Within SCAN+rVV10, La4Au2Zn3Ag3 (space group Fmm2, orthorhombic) is found to have a formation energy per atom of -0.59 eV atom⁻¹.
FrAuS (space group Cmcm, orthorhombic) was studied in LDA, where its formation energy per atom equals -0.74 eV atom⁻¹.
Within PBEsol, BiNbO4 (space group I41/a, tetragonal) is found to have a formation energy per atom of -2.16 eV atom⁻¹.
Within r²SCAN, CaZn2AlSi (space group Imm2) is found to have a formation energy per atom of -0.37 eV atom⁻¹.
Within LDA, half-Heusler TiCoAs (space group F-43m, cubic) is found to have a formation energy per atom of -0.97 eV atom⁻¹.
Within optB88-vdW, ordered PbSi0.25Ge0.75 (space group P3m1, trigonal) is found to have a formation energy per atom of 0.31 eV atom⁻¹.
Within vdW-DF3-opt2, SrPdP (space group P63/mmc, hexagonal) is found to have a formation energy per atom of -1.04 eV atom⁻¹.
CuTl3As2Se2 (space group P-4m2, tetragonal) was studied in PET-OMat-S (machine-learned potential), where its formation energy per atom equals -0.05 eV atom⁻¹.
Sc2CF2 (space group P-3m1, trigonal) was studied in LDA, where its formation energy per atom equals -2.65 eV atom⁻¹.
Ta2V3W (space group R-3m, rhombohedral) was studied in SevenNet-0 (machine-learned potential), where its formation energy per atom equals -0.13 eV atom⁻¹.
Within r2SCAN+SOC, PtZn3 (space group P63/mmc, hexagonal) is found to have a formation energy per atom of -0.38 eV atom⁻¹.
Sr2SH2 (space group I4/mmm, tetragonal) was studied in PBEsol, where its formation energy per atom equals -1.17 eV atom⁻¹.